According to r2SCAN meta-GGA, Hf2Zn2In (P4/mbm) has an E_form of -0.2 eV atom⁻¹.